At the HSE level, Mn substituting for Al in γ-TiAl in P4/mmm (1 in 16) (remark: doubtful: it includes the strain energy of another functional's geometry) shows an energy of substitution of 2.51 eV.
According to r²SCAN, Cs$_{2}$AgFeCl$_{6}$ double perovskite(110) (7.1 Å thick) (remark: not the ground state) has an ionization potential (IP) of 6.38 eV.
At the mBEEF level, a neutral Cd interstitial in Cd7ZnS5Se3 in P3m1 (48-atom cell, from the pure elements) (remark: doubtful: it includes the strain energy of another functional's geometry) shows an E$_{f}$ of 2.41 eV.
At the HSE level, P replacing As ($\mathrm{P_{As}}$) in Pt$_{5}$ZnAs in P4/mmm (1 out of 4) shows a N(E) within ~0.4 eV of E$_{F}$ of 0.330 states/eV per atom.
At the HSE level, Ta$_{2}$Nb$_{2}$RuCo$_{7}$ in C2/m shows a N(E) within ~0.4 eV of E$_{F}$ of 0.834 states/eV per atom.
At the OFR2 level, Ti$_{5}$ZnSb$_{2}$(101) in I4/mcm (11.4 Å thick) (remark: doubtful: it includes the strain energy of another functional's geometry) shows a surface energy γ of 1.65 J/m^2.
According to r²SCAN, Co substituting for Ru in Ta2RuNiSn2 in I-42d (1 in 4) has a cell length a of 6.047 Å, a lattice parameter c of 12.07 Å, a doped-site bond distance d$_{avg}$, averaged over the 8 nearest neighbours of 2.588 Å and a volumetric strain based on volume per atom of -1.597 %.
According to LDA, chernovite (YAsO$_{4}$) has a harmonic mean of the directional hole effective masses of 2.617 m_0.
At the GGA-PBEsol level, CuAlSTe(010) in Cc (15.9 Å thick) shows an ionization potential (IP) of 5.28 eV.
According to HSE, a (110) thin film of Ti$_{4}$IrCu (~8 Å thick, outermost Cu replaced by Au) has a computed energy gap of 0.00 eV.
According to r²SCAN, Pb replacing Ga ($\mathrm{Pb_{Ga}}$) (site 1 of 2) in MgScGa$_{6}$ in P4/mmm (1 out of 24) has an energy of substitution of 0.77 eV.
According to r²SCAN+D3(BJ), a neutral vacancy on the Se sublattice ($\mathrm{V_{Se}}$) (site 7 of 7) in ordered HfSe$_{1.75}$Te$_{0.25}$ in P3m1 (36-atom supercell) has a N(E) within ~0.4 eV of E$_{F}$ of 0.305 states/eV per atom.
At the r²SCAN+D3(BJ) level, SrI$_{2}$ in R-3m shows an electron effective mass of 0.64 m_0.
According to PET-OMat-S (machine-learned potential), FeCo$_{3}$Ni$_{4}$ in R3m has a bulk modulus of 179 GPa.
According to GGA-PBEsol, the (100) surface of MnPt2Cu6 in C2/m (21.0 Å film) (remark: not the ground state) has a net spin moment of 0.44 μB per atom.
According to GGA-PBEsol, Au replacing Si ($\mathrm{Au_{Si}}$) (4-fold site) in Pt$_{2}$Si$_{3}$ in P6$_{3}$/mmc (1 out of 18) has an energy of substitution of 1.03 eV.
At the PET-OMAD-S (machine-learned potential) level, YSc$_{3}$In$_{4}$N$_{8}$ in R3m shows a formation energy of -0.92 eV per atom.
At the EV93 level, Br substituting for S (site 5 of 7) in Zr2Sn2S7Se in P3m1 (3.57% Br) shows a computed largest gap near E$_{F}$ of 0.645 eV and a computed energy of the lowest unoccupied state relative to the highest occupied state of 0.000 eV.
According to MN15-L, Sc substituting for Ba in tetragonal BaO2 in I4/mmm (12.5% Sc) has a total spin moment per cell of 1 Bohr magnetons and a highest spin magnetic moment among all atomic sites of 0.691 Bohr magnetons.
At the LDA level, a two-dimensional crystal of AsP$_{3}$ (remark: doubtful) shows a CBM depth below vacuum of 4.24 eV.
At the HSE level, InGa$_{4}$NAs$_{4}$(11-20) in R3m (7.8 Å thick) shows an ionization potential (IP) of 5.53 eV.
At the r²SCAN level, BaCo$_{2}$F$_{6}$(11-20) in P-31m (8.0 Å thick) shows a surface energy γ of 0.56 J/m^2.
At the HSE level, the (100) surface of MgPt2Si2 in C2/m (9.9 Å film) shows a N(E) within ~0.2 eV of E$_{F}$ of 0.201 states/eV per atom.
According to PET-OMAD-S (machine-learned potential), a neutral silver-site vacancy (site 2 of 2) in CuAg2PTe4 in I-4, No. 82 (32-atom cell, from the pure elements) has an E$_{f}$ of 0.27 eV.